DFT results

[HSE06] 4H-carborundum, vacancy-Ti pair (V(Si)–Ti(Si)), 4H polytype, charge -3, spin 1/2, on the hexagonal site of Si and the quasi-cubic site of Si, about C1 symmetry, nucleus: C with 3 Si at 1.80 to 1.82 Å, 3.37 Å from the atom with the most spin (remark: rough, as it's sensitive to the k-mesh): A_iso(¹³C) = 14.6 MHz, dipolar ¹³C hyperfine coupling constant T (A∥ = a_iso + 2T) = 5.78 MHz
[PBEsol] CoSi2 (cobalt disilicide) (Fm-3m, no. 225), fluorite-type structure, under a constant hydrostatic pressure of 8 GPa, in shear on (001) along [110], other stresses relaxed, stress and strain counted from the hydrostatic state: true shear stress at a shear strain of 1.4% = 1.44 GPa, true shear stress at a shear strain of 3.5% = 3.56 GPa, true shear stress at a shear strain of 7% = 6.83 GPa, true shear stress at a shear strain of 10.5% = 9.46 GPa
[transition-state theory on rev-vdW-DF2//r²SCAN+rVV10 (no better than guessing on published processes)] bare Cu(111) versus methylated amorphous SiO2 (a model of SiOCH), with 2.8 Si-CH3 and 1.4 OH per nm², initial uptake of RuO4 after the inhibitor butylphosphonic acid (100 Pa; a full layer wherever it stays), 10 Pa precursor partial pressure (remark: this method missed its lab check on sticking probabilities; first steps on ideal surfaces, not a film's selectivity; one patch of a glass that a learned potential made; the slab may have a lower form; this approach missed its lab check on selectivity; uptake on Cu(111) may be too low; uptake on SiOCH may be too low): log10 of the uptake selectivity for Cu(111) over SiOCH (ratio of rates) at 150 °C = -1.4, log10 of the uptake selectivity for Cu(111) over SiOCH (ratio of rates) at 250 °C = -1.2, log10 of the uptake selectivity for Cu(111) over SiOCH (ratio of rates) at 350 °C = -0.5
[LAK on r²SCAN geometries] a-InGaZnO (In:Ga:Zn = 3:1:2), O atom (bonded to 2 In and 2 Ga at 1.87 to 2.42 Å), quenched structure 7, no defects (remark: such values missed their lab check; a learned potential made the glass; the sign means little, as η is near 1): C_Q(¹⁷O) = 2.18 MHz